First-principles data

According to scalar-relativistic Hartree-Fock, an isolated neutral Co–Sb atom pair (most stable electronic state found, E = 0 for the dissociated atoms) (remark: not checked against measurements) has an interaction potential at an internuclear distance of 0.7 Å of 651.6 eV, an interaction potential at an internuclear distance of 0.8 Å of 403.6 eV, an interaction potential at an internuclear distance of 0.9 Å of 258.0 eV, an interaction potential at an internuclear distance of 1 Å of 166.9 eV, an interaction potential at an internuclear distance of 1.1 Å of 107.9 eV and an interaction potential at an internuclear distance of 1.2 Å of 70.42 eV.
At the scalar-relativistic ωB97M-V level, an isolated neutral Mn–Pd atom pair (most stable electronic state found, E = 0 for the dissociated atoms) (remark: not checked against measurements) shows an interaction potential at an internuclear distance of 1.2 Å of 45.73 eV, an interaction potential at an internuclear distance of 1.3 Å of 29.36 eV, an interaction potential at an internuclear distance of 1.4 Å of 19.37 eV, an interaction potential at an internuclear distance of 1.5 Å of 12.10 eV, an interaction potential at an internuclear distance of 1.6 Å of 7.185 eV and an interaction potential at an internuclear distance of 1.8 Å of 1.742 eV.
According to scalar-relativistic Hartree-Fock, an isolated pair of neutral Ru and Tl atoms (lowest electronic state found, relative to the separate atoms) (remark: not checked against measurements) has an interaction potential at an internuclear distance of 0.9 Å of 463.4 eV and an interaction potential at an internuclear distance of 1 Å of 292.6 eV.
According to scalar-relativistic Hartree-Fock, an isolated neutral Mg–Sb atom pair (most stable electronic state found, E = 0 for the dissociated atoms) (remark: not checked against measurements; the basis may hold a barely bound electron too tightly) has an interaction potential at an internuclear distance of 0.4 Å of 2209.2 eV.
According to scalar-relativistic ωB97M-V, an isolated neutral Re–Hg atom pair (most stable electronic state found, E = 0 for the dissociated atoms) (remark: not checked against measurements) has an interaction potential at an internuclear distance of 1 Å of 334.5 eV and an interaction potential at an internuclear distance of 1.1 Å of 211.1 eV.
At the scalar-relativistic CCSD(T) level, an isolated neutral Ti–Cu atom pair (most stable electronic state found, E = 0 for the dissociated atoms) (remark: not checked against measurements) shows an interaction potential at an internuclear distance of 0.5 Å of 1115.2 eV, an interaction potential at an internuclear distance of 0.6 Å of 576.2 eV, an interaction potential at an internuclear distance of 0.7 Å of 320.7 eV, an interaction potential at an internuclear distance of 0.8 Å of 190.6 eV, an interaction potential at an internuclear distance of 0.9 Å of 117.6 eV and an interaction potential at an internuclear distance of 1 Å of 73.17 eV.
At the scalar-relativistic ωB97M-V level, an isolated neutral S–Ta atom pair (most stable electronic state found, E = 0 for the dissociated atoms) (remark: not checked against measurements) shows an interaction potential at an internuclear distance of 0.6 Å of 877.8 eV, an interaction potential at an internuclear distance of 0.7 Å of 517.0 eV and an interaction potential at an internuclear distance of 0.8 Å of 318.5 eV.
According to scalar-relativistic MP2, an isolated neutral Cu–Pd atom pair (most stable electronic state found, E = 0 for the dissociated atoms) (remark: not checked against measurements; less sure, as one determinant describes the pair poorly) has an interaction potential at an internuclear distance of 1.3 Å of 33.04 eV and an interaction potential at an internuclear distance of 1.8 Å of 2.837 eV.
According to scalar-relativistic r2SCAN, an isolated neutral Si–Y atom pair (most stable electronic state found, E = 0 for the dissociated atoms) (remark: not checked against measurements) has an interaction potential at an internuclear distance of 1.8 Å of 2.053 eV, an interaction potential at an internuclear distance of 2 Å of -0.760 eV and an interaction potential at an internuclear distance of 2.2 Å of -1.884 eV.
At the scalar-relativistic Hartree-Fock level, an isolated pair of neutral I and Tl atoms (lowest electronic state found, relative to the separate atoms) (remark: not checked against measurements; lacks spin-orbit coupling, which matters here) shows an interaction potential at an internuclear distance of 2 Å of 5.183 eV, an interaction potential at an internuclear distance of 2.2 Å of 0.864 eV and an interaction potential at an internuclear distance of 2.4 Å of -1.230 eV.
According to scalar-relativistic Hartree-Fock, an isolated pair of neutral Al and Ca atoms (lowest electronic state found, relative to the separate atoms) (remark: not checked against measurements) has an interaction potential at an internuclear distance of 1.6 Å of 10.74 eV, an interaction potential at an internuclear distance of 1.8 Å of 6.189 eV, an interaction potential at an internuclear distance of 2 Å of 3.509 eV, an interaction potential at an internuclear distance of 2.2 Å of 1.897 eV, an interaction potential at an internuclear distance of 2.4 Å of 0.924 eV and an interaction potential at an internuclear distance of 2.6 Å of 0.403 eV.
At the scalar-relativistic MP2 level, an isolated neutral B–Ta atom pair (most stable electronic state found, E = 0 for the dissociated atoms) (remark: not checked against measurements; lacks spin-orbit coupling, which matters here) shows an interaction potential at an internuclear distance of 0.7 Å of 185.2 eV, an interaction potential at an internuclear distance of 0.8 Å of 109.0 eV, an interaction potential at an internuclear distance of 0.9 Å of 64.43 eV, an interaction potential at an internuclear distance of 1 Å of 38.59 eV, an interaction potential at an internuclear distance of 1.1 Å of 22.92 eV and an interaction potential at an internuclear distance of 1.2 Å of 13.07 eV.
According to scalar-relativistic Hartree-Fock, an isolated neutral Ca–Sr atom pair (most stable electronic state found, E = 0 for the dissociated atoms) (remark: not checked against measurements) has an interaction potential at an internuclear distance of 0.6 Å of 801.8 eV, an interaction potential at an internuclear distance of 0.7 Å of 507.5 eV, an interaction potential at an internuclear distance of 0.8 Å of 331.9 eV, an interaction potential at an internuclear distance of 0.9 Å of 219.4 eV, an interaction potential at an internuclear distance of 1 Å of 148.1 eV and an interaction potential at an internuclear distance of 1.1 Å of 103.2 eV.
According to scalar-relativistic CCSD(T), an isolated neutral Ga–I atom pair (most stable electronic state found, E = 0 for the dissociated atoms) (remark: not checked against measurements) has an interaction potential at an internuclear distance of 0.7 Å of 788.2 eV, an interaction potential at an internuclear distance of 0.8 Å of 479.5 eV, an interaction potential at an internuclear distance of 0.9 Å of 291.9 eV, an interaction potential at an internuclear distance of 1 Å of 180.7 eV, an interaction potential at an internuclear distance of 1.1 Å of 114.7 eV and an interaction potential at an internuclear distance of 1.2 Å of 74.47 eV.
According to scalar-relativistic LDA, an isolated pair of neutral Ni and Zn atoms (lowest electronic state found, relative to the separate atoms) (remark: not checked against measurements) has an interaction potential at an internuclear distance of 0.25 Å of 8772.3 eV, an interaction potential at an internuclear distance of 0.3 Å of 5691.6 eV, an interaction potential at an internuclear distance of 0.35 Å of 3897.2 eV, an interaction potential at an internuclear distance of 0.4 Å of 2622.1 eV, an interaction potential at an internuclear distance of 0.45 Å of 1799.0 eV and an interaction potential at an internuclear distance of 0.5 Å of 1270.0 eV.
At the scalar-relativistic MP2 level, an isolated neutral Fe–Cd atom pair (most stable electronic state found, E = 0 for the dissociated atoms) (remark: not checked against measurements) shows an interaction potential at an internuclear distance of 0.8 Å of 348.7 eV, an interaction potential at an internuclear distance of 0.9 Å of 218.7 eV, an interaction potential at an internuclear distance of 1 Å of 141.6 eV, an interaction potential at an internuclear distance of 1.1 Å of 92.57 eV, an interaction potential at an internuclear distance of 1.2 Å of 60.05 eV and an interaction potential at an internuclear distance of 1.4 Å of 26.20 eV.
At the scalar-relativistic Hartree-Fock level, an isolated pair of neutral Xe and Au atoms (lowest electronic state found, relative to the separate atoms) (remark: not checked against measurements) shows an interaction potential at an internuclear distance of 0.4 Å of 9023.4 eV, an interaction potential at an internuclear distance of 0.45 Å of 6318.3 eV, an interaction potential at an internuclear distance of 0.5 Å of 4585.2 eV, an interaction potential at an internuclear distance of 0.6 Å of 2579.8 eV, an interaction potential at an internuclear distance of 0.7 Å of 1503.1 eV and an interaction potential at an internuclear distance of 0.8 Å of 910.8 eV.
According to scalar-relativistic r2SCAN, an isolated neutral Ti–Cd atom pair (most stable electronic state found, E = 0 for the dissociated atoms) (remark: not checked against measurements; the basis may hold a barely bound electron too tightly) has an interaction potential at an internuclear distance of 0.25 Å of 10813.8 eV.
At the scalar-relativistic LDA level, an isolated neutral Li–Se atom pair (most stable electronic state found, E = 0 for the dissociated atoms) (remark: not checked against measurements) shows an interaction potential at an internuclear distance of 1.4 Å of 2.660 eV, an interaction potential at an internuclear distance of 1.5 Å of 0.742 eV, an interaction potential at an internuclear distance of 1.6 Å of -0.584 eV, an interaction potential at an internuclear distance of 1.8 Å of -2.214 eV and an interaction potential at an internuclear distance of 2 Å of -3.094 eV.
According to scalar-relativistic MP2, an isolated neutral Sr–Tc atom pair (most stable electronic state found, E = 0 for the dissociated atoms) (remark: not checked against measurements) has an interaction potential at an internuclear distance of 0.45 Å of 3384.5 eV, an interaction potential at an internuclear distance of 0.5 Å of 2416.8 eV, an interaction potential at an internuclear distance of 0.6 Å of 1337.2 eV, an interaction potential at an internuclear distance of 0.7 Å of 802.6 eV, an interaction potential at an internuclear distance of 0.8 Å of 498.3 eV and an interaction potential at an internuclear distance of 0.9 Å of 309.4 eV.
According to scalar-relativistic r2SCAN, an isolated neutral S–Bi atom pair (most stable electronic state found, E = 0 for the dissociated atoms) (remark: not checked against measurements) has an interaction potential at an internuclear distance of 0.7 Å of 662.1 eV, an interaction potential at an internuclear distance of 0.8 Å of 404.4 eV and an interaction potential at an internuclear distance of 0.9 Å of 254.3 eV.
According to scalar-relativistic CCSD(T), an isolated neutral Sc–Ba atom pair (most stable electronic state found, E = 0 for the dissociated atoms) (remark: not checked against measurements; less sure, as one determinant describes the pair poorly) has an interaction potential at an internuclear distance of 2 Å of 5.295 eV, an interaction potential at an internuclear distance of 2.2 Å of 2.712 eV and an interaction potential at an internuclear distance of 2.4 Å of 1.348 eV.
According to scalar-relativistic r2SCAN, an isolated neutral Mo–La atom pair (most stable electronic state found, E = 0 for the dissociated atoms) (remark: not checked against measurements) has an interaction potential at an internuclear distance of 0.8 Å of 639.6 eV, an interaction potential at an internuclear distance of 0.9 Å of 404.1 eV and an interaction potential at an internuclear distance of 1 Å of 257.6 eV.
At the scalar-relativistic LDA level, an isolated pair of neutral Y and Nb atoms (lowest electronic state found, relative to the separate atoms) (remark: not checked against measurements) shows an interaction potential at an internuclear distance of 0.3 Å of 9796.0 eV, an interaction potential at an internuclear distance of 0.4 Å of 4649.9 eV, an interaction potential at an internuclear distance of 0.45 Å of 3329.6 eV, an interaction potential at an internuclear distance of 0.5 Å of 2374.2 eV, an interaction potential at an internuclear distance of 0.6 Å of 1304.3 eV and an interaction potential at an internuclear distance of 0.7 Å of 780.8 eV.
At the scalar-relativistic Hartree-Fock level, an isolated pair of neutral Co and Sr atoms (lowest electronic state found, relative to the separate atoms) (remark: not checked against measurements) shows an interaction potential at an internuclear distance of 2 Å of 5.128 eV and an interaction potential at an internuclear distance of 2.2 Å of 3.624 eV.
At the scalar-relativistic ωB97M-V level, an isolated neutral C–Pt atom pair (most stable electronic state found, E = 0 for the dissociated atoms) (remark: not checked against measurements) shows an interaction potential at an internuclear distance of 0.5 Å of 723.6 eV, an interaction potential at an internuclear distance of 0.6 Å of 404.4 eV and an interaction potential at an internuclear distance of 0.7 Å of 226.9 eV.
According to scalar-relativistic r2SCAN, an isolated neutral Se–Hf atom pair (most stable electronic state found, E = 0 for the dissociated atoms) (remark: not checked against measurements) has an interaction potential at an internuclear distance of 0.35 Å of 8429.1 eV, an interaction potential at an internuclear distance of 0.4 Å of 5715.7 eV, an interaction potential at an internuclear distance of 0.45 Å of 4015.7 eV, an interaction potential at an internuclear distance of 0.5 Å of 2889.6 eV, an interaction potential at an internuclear distance of 0.6 Å of 1525.8 eV and an interaction potential at an internuclear distance of 0.7 Å of 840.4 eV.
According to scalar-relativistic ωB97M-V, an isolated pair of neutral Fe and Lu atoms (lowest electronic state found, relative to the separate atoms) (remark: not checked against measurements) has an interaction potential at an internuclear distance of 0.7 Å of 653.1 eV, an interaction potential at an internuclear distance of 0.8 Å of 360.2 eV, an interaction potential at an internuclear distance of 0.9 Å of 204.0 eV, an interaction potential at an internuclear distance of 1 Å of 118.7 eV, an interaction potential at an internuclear distance of 1.1 Å of 70.13 eV and an interaction potential at an internuclear distance of 1.2 Å of 41.39 eV.
At the scalar-relativistic r2SCAN level, an isolated neutral Br–Ru atom pair (most stable electronic state found, E = 0 for the dissociated atoms) (remark: not checked against measurements) shows an interaction potential at an internuclear distance of 0.3 Å of 9521.8 eV, an interaction potential at an internuclear distance of 0.35 Å of 6361.5 eV, an interaction potential at an internuclear distance of 0.4 Å of 4469.5 eV, an interaction potential at an internuclear distance of 0.45 Å of 3223.4 eV, an interaction potential at an internuclear distance of 0.5 Å of 2294.6 eV and an interaction potential at an internuclear distance of 0.6 Å of 1240.0 eV.
At the scalar-relativistic Hartree-Fock level, an isolated pair of neutral Be and In atoms (lowest electronic state found, relative to the separate atoms) (remark: not checked against measurements) shows an interaction potential at an internuclear distance of 1.5 Å of 6.946 eV, an interaction potential at an internuclear distance of 1.6 Å of 4.855 eV, an interaction potential at an internuclear distance of 1.8 Å of 2.327 eV, an interaction potential at an internuclear distance of 2 Å of 1.089 eV, an interaction potential at an internuclear distance of 2.2 Å of 0.300 eV and an interaction potential at an internuclear distance of 2.4 Å of -0.011 eV.
According to scalar-relativistic PBE0, an isolated pair of neutral Fe and Ge atoms (lowest electronic state found, relative to the separate atoms) (remark: not checked against measurements) has an interaction potential at an internuclear distance of 2 Å of -1.489 eV.
At the scalar-relativistic MP2 level, an isolated neutral B–Ti atom pair (most stable electronic state found, E = 0 for the dissociated atoms) (remark: not checked against measurements; less sure, as one determinant describes the pair poorly) shows an interaction potential at an internuclear distance of 1 Å of 18.76 eV and an interaction potential at an internuclear distance of 1.6 Å of -1.718 eV.